Ti3IrO [Cmcm] by r2SCAN → theoretical band gap Eg 0.00 eV
chalcopyrite AgGaSe₂ [No. 122], temperature: 600, bands: hse06, carriers: holes, doping: 19 by perturbation theory (r2SCAN) → optical dielectric constant (AMSET input) 7.8
GaAlTe₃ [No. 9] by HSE06 → theoretical smallest valence-to-conduction band separation at the same k-point 1.84 eV
B₂O₃-I by r2SCAN → calculated density 2.53 g cm⁻³, energy above the convex hull of competing phases -1885 meV/atom, cohesive energy (E_coh) 6.69 eV atom⁻¹; vs expt.: density 2.56 g/cm³ (B2O3-I (hexagonal)), cohesive energy 6.4718 eV per atom (hexagonal, 0 K)